[optB88-vdW on rev-vdW-DF2 geometries] bare monoclinic HfO2(-111) substrate, ordered monolayer of the sulfonic acid C18H38O3S (R-SO3H → RSO3* + H*, R = octadecyl, H* on a surface anion), 4.58 molecules per nm², 2 per cell (remark: this kind of calculation missed its lab check; such changes were mostly too negative): surface-dipole contribution to the work function change on coating (vacuum-level step, no band bending) = -0.69 eV
[optB88-vdW on rev-vdW-DF2 geometries] bare Cu(100), ordered monolayer of the thiol C6H6S (R-SH → RS* + ½ H2, R = phenyl), 5.26 molecules per nm², 2 per cell (remark: this kind of calculation missed its lab check; without the metal adatoms that real thiolates bind; such changes were mostly too negative; noisy by about 0.05 eV): work function shift ΔΦ on coating = -1.58 eV
[r2SCAN+rVV10 on rev-vdW-DF2 geometries] bare anatase TiO2(101), ordered monolayer of the amine C18H39N (R-NH2 → RNH2*, R = octadecyl), 3.45 molecules per nm², 2 per cell (remark: this kind of calculation missed its lab check; such changes were mostly too negative): surface-dipole contribution to the work function change on coating (vacuum-level step, no band bending) = -2.21 eV
[r2SCAN+rVV10 on rev-vdW-DF2 geometries] bare (110)-oriented tungsten surface, ordered monolayer of the carboxylic acid C7H6O2 (R-COOH → RCOO* + ½ H2, R = phenyl), 4.04 molecules per nm², 2 per cell (remark: this kind of calculation missed its lab check; such changes were mostly too negative): work function shift ΔΦ on coating = -2.17 eV
[optB88-vdW on rev-vdW-DF2 geometries] Al2O3(0001) (α phase, clean surface), ordered monolayer of the alcohol C10H5F17O (R-OH → RO* + H*, R = 1H,1H,2H,2H-perfluorodecyl, H* on a surface anion), 3.41 molecules per nm², 2 per cell (remark: this kind of calculation missed its lab check; such changes were mostly too negative): surface-dipole contribution to the work function change on coating (vacuum-level step, no band bending) = 1.03 eV
[rev-vdW-DF2] bare (110)-oriented molybdenum surface, ordered monolayer of the carboxylic acid C5H10O2 (R-COOH → RCOO* + ½ H2, R = butyl), 4.77 molecules per nm², 1 per cell (remark: this kind of calculation missed its lab check; such changes were mostly too negative; a carboxylate has bent over, and binds through its carbon too): work function shift ΔΦ on coating = -0.91 eV